Computed values

Sc₂AlIn₃N₆ (P1), biaxially strained by +1.5% in the (010) plane, cell otherwise fixed / PBE / average nearest-neighbor distance ⟨dNN⟩ 2.055 Å / shortest center-to-vertex distance in the In coordination polyhedron 2.160 Å / longest In–neighbour distance in the first coordination sphere 2.247 Å
SnGeTe₂ (P4/mmm), (100)-plane biaxial strain: +2% / PET-OMat-S (machine-learned potential) / volume per atom 31 Å^3/atom